DFT results

MACE-MPA-0 (machine-learned potential) predicts that the (110) surface of La4Sc [I4/mmm] (10.2 Å film) has a surface energy σ of 0.71 J/m^2.

DFT-r2SCAN predicts that the (101̄0) Pd6 Sn1 Te2 surface [No. 189] (6.4 Å slab) (remark: doubtful: it includes the strain energy of another functional's geometry) has a surface energy σ of 0.70 J/m^2.

HISS gives the (010) C1 N1 Ta4 surface [No. 12] (4.6 Å slab) (remark: doubtful: it includes the strain energy of another functional's geometry) a surface energy σ of 3.55 J/m^2.

DFT-PBEsol gives the (110) Ba4 Br5 Sb1 surface [No. 12] (19.0 Å slab) a surface energy σ of 0.32 J/m^2.

DFT-PBEsol predicts that the (100) Ir1 Ni5 surface [No. 12] (15.0 Å slab) has a surface energy σ of 2.49 J/m^2.

Stillinger-Weber (force field) predicts that the (112̄0) Cd1 S1 surface [No. 160] (8.2 Å slab) has a surface energy σ of 0.92 J/m^2.

DFT-r2SCAN predicts that the (110) Sc1 Zn4 Zr5 surface [No. 123] (6.9 Å slab) has a surface energy σ of 1.64 J/m^2.

WC predicts that the (101̄0) Bi1 Na1 Sr1 surface [No. 189] (21.6 Å slab) has a surface energy σ of 0.71 J/m^2.

DFT-PBEsol predicts that the (110) Pd5 Sn1 surface [No. 67] (4.5 Å slab) has a surface energy σ of 1.50 J/m^2.

DFT-r2SCAN predicts that the (101̄1) F6 Li2 Nb1 surface [No. 162] (12.5 Å slab) has a surface energy σ of 0.36 J/m^2.

rev-vdW-DF2 gives the (001) surface of CuIn2Sb2 [P21/c] (8.4 Å film) (remark: doubtful: it includes the strain energy of another functional's geometry) a surface energy σ of 0.47 J/m^2.

DFT-PBEsol predicts that the (010) surface of SrAuSbSe3 [P21/m] (8.0 Å film) has a surface energy σ of 0.24 J/m^2.

DFT-r2SCAN predicts that the (010) Be1 Hg4 Te5 surface [No. 8] (4.5 Å slab) has a surface energy σ of 0.12 J/m^2.

r2SCAN-L gives the (001) surface of HgS [P42/mnm] (12.5 Å film) (remark: doubtful: it includes the strain energy of another functional's geometry) a surface energy σ of 0.27 J/m^2.

HSEsol gives the (010) Ag2 S6 Sc2 Sn1 surface [No. 12] (16.7 Å slab) (remark: doubtful: it includes the strain energy of another functional's geometry) a surface energy σ of 0.85 J/m^2.

DFT-HSE06 gives the (001) Au1 La1 Zn2 surface [No. 63] (13.5 Å slab) (remark: doubtful: it includes the strain energy of another functional's geometry) a surface energy σ of 1.03 J/m^2.

DFT-r2SCAN predicts that the (100) surface of Ag4Al5 [P-1] (12.1 Å film) has a surface energy σ of 1.01 J/m^2.

optB88-vdW predicts that the (100) Ca2 In1 Pt2 surface [No. 15] (14.5 Å slab) (remark: doubtful: it includes the strain energy of another functional's geometry) has a surface energy σ of 1.13 J/m^2.

DFT-PBEsol gives the (100) Mo1 V1 surface [No. 129] (12.2 Å slab) (remark: doubtful: the cells may differ in a second way, such as a distortion that only some of them made, so their differences needn't come from the stated change) a surface energy σ of 3.46 J/m^2.

DFT-HSE06 predicts that the (11-20) surface of Cd4ZnSSe4 [R3m] (4.2 Å film) has a surface energy σ of 0.25 J/m^2.

PET-OMat-S (machine-learned potential) gives the (101̄0) Ge1 Ni1 Zr1 surface [No. 186] (14.1 Å slab) a surface energy σ of 2.04 J/m^2.

DFT (LDA) gives the (100) Ni3 Sb1 Sn2 surface [No. 63] (11.8 Å slab) (remark: doubtful: it includes the strain energy of another functional's geometry) a surface energy σ of 1.50 J/m^2.

EAM (force field) gives the (100) Ag7 Pd5 surface [No. 12] (19.3 Å slab) a surface energy σ of 1.27 J/m^2.

vdW-DF3-opt1 predicts that the (11-20) surface of TaCu2 [P6/mmm] (8.4 Å film) (remark: doubtful: it includes the strain energy of another functional's geometry) has a surface energy σ of 2.57 J/m^2.